r2SCAN-D4/SMD//B3LYP-D4 with no outer waters predicts that the aqueous conversion of [Hg(C5H7O2)(H2O)]⁺ (linear, singlet, ligand bound by 1 C) to [Hg(C5H7O2)(H2O)3]⁺ (seesaw, singlet, ligand bound by 1 C) (balanced by liquid water; ligand, in any protonation state: acetylacetonate) (remark: not checked against measurements) has a standard Gibbs energy difference (products − reactants) at 25 °C of -1.3 kJ/mol.
transition-state theory on r2SCAN+rVV10 predicts that the reaction Si-H + H2 → Si-H + H2 of one molecule with one Si-H bond in hydrogenated amorphous silicon carbide (a-SiC:H, 42 at.% H, Si40C44H60 cell) (scissile bond 1.49 Å, one site picked for a low-lying TS, Si reaction center bound to 1 H and 3 C, departing H bound to 1 Si) (remark: not checked against measurements; the glass is a bond-switching model; other bonds change too; may be several orders of magnitude too high; no tunnelling or back reaction) has a log₁₀ k (k in s⁻¹, from the reactant complex, 25 °C) of -26.4 and a lg r at 25 °C (reaction frequency r per bond in s⁻¹, gas uptake equilibrated at 1 bar) of -32.0.
rev-vdW-DF2 predicts that NbCl5 on clean NiAl(110) (intact molecule, surface coverage 1.08 nm^-2) has a shortest Nb-Ni bond length between adsorbate and surface of 2.45 Å.
optB88-vdW//rev-vdW-DF2 predicts that the reaction CNH* → NH* + C* on Ru(10-15) (remark: the same calculation in rev-vdW-DF2 missed its lab check) has an intrinsic activation energy of the surface step, from the adsorbed reactant of 1.10 eV.
r2SCAN with HSE06 band edges gives gold at an interstitial site (Au(i)) in bixbyite In2O3 (Ia-3) (growth conditions chosen to minimise the dopant's formation energy, Au chemical potential 0 eV referenced to the element) (remark: a lower state may be missing; an unsure finite-size correction; not checked against measurements) a charge-state +4 formation energy (E_F at the VB maximum) of -0.17 eV and a charge-state +3 formation energy (E_F at the VB maximum) of 0.26 eV.
r2SCAN+rVV10//rev-vdW-DF2 predicts that the reaction AlH2* + CuI* → AlH2I* + Cu* on Cu(111) (remark: this method puts whole depositions too far uphill) has a ΔE_r (each adsorbed species calculated separately) of 0.05 eV.
r2SCAN-D4/SMD//B3LYP-D4 predicts that aqueous-phase scission of the germanium–oxygen bond in GeCl2(OH)-OGeH3 (a molecular model for GeO2) by HF (associative pathway, 3 additional explicit waters, etchant concentration 1 mol/L) (remark: this method missed its lab check; the change with temperature is unreliable; the vibrations don't confirm a saddle) has a log10 of the reaction rate per bond in 1/s from the Eyring equation at 80 °C with 1 M etchant of 5.7.
r²SCAN gives an O atom (bonded to 1 Ga and 3 Zn at 1.83 to 2.12 Å) in amorphous In-Ga-Zn oxide (In:Ga:Zn = 1:1:4) (defect-free, quenched sample 2) (remark: such values missed their lab check; a learned potential made the glass) a C_Q(¹⁷O) of -3.19 MHz and an electric field gradient asymmetry parameter of 0.62.
r2SCAN + SOC + Boltzmann transport with a constant mean free path predicts that SrZn5 (P6/mmm) (after r2SCAN structural relaxation) (remark: the same calculation in r2SCAN missed its lab check) has an ordinary R_H at 295 K (H ∥ a, low-field limit, negative if electron-like) of 1.72 ×10⁻¹⁰ m³/C, a normal Hall coefficient at 295 K in a weak magnetic field parallel to c (negative for n-type conduction) of 0.212 ×10⁻¹⁰ m³/C and a directionally averaged low-field Hall coefficient R_0 at T = 295 K of 1.22 ×10⁻¹⁰ m³/C.
r²SCAN predicts that tungsten at the vanadium position (W(V)) in V2N (P-31m) has a Bader charge on W of 0.34 e, an atomic magnetic moment of tungsten of 0.0 μ_B, a trace of the relaxation volume tensor of 3.2 Å^3 and a shortest tungsten-nitrogen distance of 2.02 Å.
r2SCAN-D4//ωB97X-D3(BJ) predicts that gaseous MoCp(NH2)2 (name: diamido(cyclopentadienyl)molybdenum) (remark: not checked against measurements; a ground state's spin is unsure) has a VIE of 6.10 eV, a first adiabatic ionization energy of 5.81 eV, a vertical EA of 0.14 eV, an adiabatic electron affinity EA_ad of 0.32 eV and a vertical detachment energy (VDE) of the anion of 0.34 eV.
r2SCAN-D4//ωB97X-D3(BJ) predicts that the reaction Co(CO)(g) → Co(g) + CO(g) (remark: not checked against measurements) has a D_0 of 1.60 eV.
ωB97M-V//ωB97X-D3(BJ) predicts that the gas-phase dissociation IrOF4⁻ → IrF4⁻ + O (remark: not checked against measurements) has a reaction energy for dissociation at 0 K of 2.76 eV.
HSE06 on r2SCAN geometries predicts that an O atom (bonded to 2 In, 1 Ga and 1 Zn; 3.04 Å from the defect) at interstitial H (charge -1; as H on metal; nearest metals Ga at 1.7 Å, In at 2.0 Å, In at 2.4 Å, In at 3.2 Å and Ga at 3.4 Å) in amorphous InGaZnO4 of low density (4.75 g/cm³) (remark: such values missed their lab check; a learned potential made the glass; usually not the lowest form at this charge; the sign means little, as η is near 1) has a C_Q(¹⁷O) of -2.70 MHz.
r2SCAN+rVV10//rev-vdW-DF2 gives the CH2CCCHCHC + O → CHCCCHCHC + OH reaction with all species adsorbed on Rh(211) (remark: the same calculation in rev-vdW-DF2 missed its lab check; the slab's lower magnetic state isn't used) an activation energy relative to the separately adsorbed reactants of 1.29 eV.
GGA-PBEsol predicts that TiO2 (anatase) with mixed substitutional and interstitial Sc doping (3 in place of Ti and 1 interstitial per 16 f.u.) (most stable configuration found, fully relaxed cell, P1 symmetry, ideal anatase axes with a ≤ b) (remark: not checked against measurements; the cell is polar, so this may be a frozen ferroelectric's response; includes local shifts around the defects) has a P_ion (formal charges) of 5.8 μC cm⁻².
harmonic transition-state theory on r2SCAN+rVV10//rev-vdW-DF2 predicts that Al(C2H5)3I(ads) → Al(C2H5)2I(ads) + C2H5(ads) on Al-terminated theta-CuAl2(001) (remark: the same calculation in rev-vdW-DF2 missed its lab check on barriers; the saddle is mainly another motion than the bond's breaking) has a log10 of the forward rate constant in s⁻¹ at 200 °C of 7.2, a log10 of the forward rate constant in s⁻¹ at 300 °C of 8.1, a log10 of the forward rate constant in s⁻¹ at 400 °C of 8.7 and a log10 of the site-normalized backward rate constant in s⁻¹ at unit coverages, 300 °C of 3.4.
r²SCAN predicts that an O atom (neighbours Ga at 1.84 Å (which has 4 O), Ga at 1.85 Å (4 O), Ga at 1.93 Å (3 O); 3.67 Å from the defect) at an O vacancy (charge +1; the missing O was bonded to 3 Ga; nearest metals Ga at 1.8 Å, Ga at 2.1 Å, Ga at 2.6 Å, Ga at 3.1 Å and Ga at 3.1 Å) in amorphous gallium zinc oxide with an atomic Ga:Zn ratio of 5:1 (remark: a learned potential made the glass; this form is never the stable one in HSE06) has a l = 0 component of the spin population in the atom's PAW augmentation sphere of 0.006 electrons and a n_p↑ − n_p↓ within the atomic PAW sphere of 0.037 electrons.
r2SCAN+rVV10 predicts that Li-Nb co-doped wurtzite GaN with 12.5% Li and 12.5% Nb on the cation sites (fully relaxed Ga36Li6Nb6N48 supercell, one special quasi-random structure) (remark: not checked against measurements; the gap is narrow, which makes responses unsure) has a static k value perpendicular to the c-axis at fixed strain of 12.26 and a static dielectric tensor component ε_33 at fixed strain of 27.50.
r2SCAN ΔSCF on r2SCAN+rVV10 geometries predicts that an O atom (in C2F3O2; bonded to C, and to Si of the surface) of the adsorbed product of the step OH* + CF3COOH → O2CCF3* + H2O on silanol-terminated SiO2 (α-cristobalite, (101) face) with 4.9 single ≡Si–OH sites per nm² (at a coverage of 0.61/nm²) (remark: not checked against measurements; the product may have lower forms) has an O 1s BE shift (reference: O attached to C in CF3COOH vapor) of 0.10 eV, an initial-state part of BE(O 1s) − BE(1s of C-bonded O in CF3COOH gas) of 1.17 eV and an O 1s final-state shift (screening part only) vs. C-bonded O in CF3COOH(g) of -1.07 eV.
r2SCAN-D4/SMD//B3LYP-D4 gives the aqueous cleavage of the Si-Si bond of Si(OH)3-SiH3 (a cluster model of silicon) by water (6 further explicit waters, in pure water, associative path) (remark: this method missed its lab check; the change with temperature is unreliable) a log10 k (Eyring, per bond, k in s⁻¹, 80 °C, pure water) of -0.8 and a log10 k (Eyring, per bond, k in s⁻¹, 160 °C, pure water) of 0.0.
GGA-PBEsol predicts that monoclinic P21/c ZrO2 co-doped with Sr (3.12%) and Ta (6.25%) on the cation sublattice (fully relaxed Zr29Ta2SrO64 supercell, one special quasi-random structure) has an ε_r^S (static, mean) of 21.3, a smallest eigenvalue of the static ε_r tensor at zero strain change of 17.2, an intermediate principal low-frequency dielectric constant at constant strain, ionic plus electronic of 22.4 and a largest principal static relative permittivity ε^S of 24.5.
rev-vdW-DF2//r2SCAN+rVV10 gives tetrakis(dimethylamido)hafnium adsorbed on a full inhibitor layer of (dimethylamino)trimethylsilane (bound by SiMe3(NMe2) → SiC5H14N* + ½ H2; 2.0 per nm²) on Mo(110) (clean surface) (supercell area of 1.54 nm²) (remark: not checked against measurements) a molecular E_ads, negative for exothermic adsorption of -0.49 eV.
r²SCAN predicts that Al substituting for Ru at the metastable form of the coincidence interface of RuAl(110) with O-terminated α-quartz SiO2(0001) (1 antisite/1.26 nm², 10:6 surface-cell match, twist angle 0°, strain in SiO2 of 1.1% and -1%) (remark: not checked against measurements; an idealized interface, with no sites tried inside the SiO2; the partner has distorted; the clean interface may be only metastable; may not be fully relaxed; the host has moments that may be an artifact; the interface was relaxed in a higher electronic state; the conductor would break within itself first; the fracture surfaces are metastable; the bare oxygen-rich face may have a lower form) has an E_seg^FS, antisite from bulk RuAl to the RuAl fracture surface (negative = binding) of -2.25 eV.
ωB97M-V//ωB97X-D3(BJ) predicts that the gas-phase dissociative ionization e⁻ + Ga(dmae) → Ga + dmae⁺ (rearranged) + 2 e⁻ (dmae: 2-dimethylaminoethoxo) (remark: not checked against measurements) has a thermochemical threshold at 0 K of 9.23 eV.
LAK on r2SCAN geometries gives a Zn atom (neighbours O at 1.88, 1.96 and 2.08 Å; nearest metal Ga at 2.58 Å; 2.09 Å from the defect) at an O vacancy (charge +1; the missing O was bonded to 2 Ga and 1 Zn; nearest metals Ga at 1.5 Å, Ga at 2.0 Å, Zn at 2.1 Å, Ga at 3.3 Å and Ga at 3.4 Å) in amorphous gallium zinc oxide with an atomic Ga:Zn ratio of 1:1 (remark: a learned potential made the glass; this form is never the stable one in HSE06) a l = 0 component of the spin population in the atom's PAW augmentation sphere of 0.049 electrons, a n_p↑ − n_p↓ within the atomic PAW sphere of 0.062 electrons and an on-site d spin population (PAW sphere) of 0.018 electrons.
RPBE on r2SCAN geometries predicts that shear displacement by [001] across the (100) plane in RhAl (Pm-3m) (remark: not checked against measurements) has an unstable stacking energy, atoms relaxed only perpendicular to the fault plane of 1410 mJ/m².
transition-state theory on HSE06-D3(BJ)//r2SCAN+rVV10 predicts that the etch step (*Ge)(*GeH)2GeH + HF(g) + H2O(g) → (*Ge)(*GeH)GeHF + *GeH2 + H2O(g) (HF breaking the Ge-Ge chain bond, with H2O as the proton's relay) on Ge(110) with a single hydrogen atom chemisorbed on each first-layer germanium atom (in-plane cell area of 1.36 nm²) (remark: r2SCAN+rVV10 missed its lab check on barriers; a lower path may exist) has a log10 of the forward rate constant (s⁻¹) at 25 °C, starting from the adsorbed reactant of -26.1, a log10 of the forward rate constant (s⁻¹) at 250 °C, starting from the adsorbed reactant of -10.5 and a log10 of the forward rate constant (s⁻¹) at 600 °C, starting from the adsorbed reactant of -2.3.
ωB97M-V//ωB97X-D3(BJ) predicts that gas-phase bond cleavage in GeF(NH2)⁻ yielding Ge(NH2) + F⁻ (remark: not checked against measurements) has a reaction energy for dissociation at 0 K of 2.27 eV.
r²SCAN gives B at the Σ3 (111)[1-10] symmetric tilt grain boundary in bcc W (most stable interstitial site, one solute atom per 0.70 nm²) (remark: this method missed its lab check) a solute segregation energy, referenced to an interstitial site in bulk W (negative values favour segregation) of -3.57 eV.
r²SCAN predicts that a Ga atom (bonded to 5 O; to 4 O without the defect; 3.64 Å from the defect) at an O vacancy holding one H (charge +1; as H on metal; the missing O was bonded to 1 In, 2 Ga and 1 Zn; nearest metals Ga at 2.0 Å, Ga at 2.2 Å, Zn at 2.2 Å, In at 2.6 Å and Ga at 2.9 Å) in amorphous mixed oxide of indium, gallium and zinc in the atomic proportions 2:3:1 (remark: not checked against measurements; a learned potential made the glass; includes a lasting rearrangement of the glass; without the cell's charged background, about 0.2 eV higher per unit of positive charge; with the core hole its sign may differ) has an initial-state gallium 1s core-electron binding energy minus its mean value in the film without defects of 0.05 eV and a ΔE_B(Ga 1s, initial state) with respect to the same site in the defect-free cell of -0.27 eV.
HSE06 on r2SCAN geometries gives copper diffusion by exchange with a vacancy in VN (P-6m2) (on the V sublattice, in a pair with one V vacancy) (remark: not checked against measurements; a structure wasn't relaxed in its final electronic state; a hybrid on so coarse a k-mesh is unreliable in a metal; activation energies built on it missed their lab check) an in-plane migration barrier, (001) plane of 2.09 eV.